Calculated properties

According to HSE06+D3, a sheet of MgB<sub>2</sub>F<sub>8</sub> in C2/m (2L) (remark: doubtful) has a cleavage energy of 0.2 J/m².
At the r2SCAN level, NaLiCa<sub>2</sub>Tl<sub>2</sub>Sn<sub>2</sub> in P-4m2 shows a density ρ of 5.913 g/cm^3, a mean nearest-neighbour (NN) spacing of 3.224 Å, a mean interatomic distance between sodium and its 8 nearest neighbouring atoms of 3.314 Å and a mean interatomic distance between lithium and its 8 nearest neighbouring atoms of 3.198 Å.
According to r2SCAN, zinc substituting for aluminum in GaAl<sub>2</sub>P<sub>2</sub>Sb in I-4m2 (1/10 substitution) (remark: doubtful) has a theoretical width of the largest electronic gap close to E<sub>F</sub> of 0.834 eV.
At the mBEEF level, the Rb<sub>2</sub>MgCl<sub>2</sub>I<sub>2</sub>(100) surface in I4/mmm (7.6 Å thick layer) (remark: doubtful: it includes the strain energy of another functional's geometry) shows a surface energy of 0.2 J/m².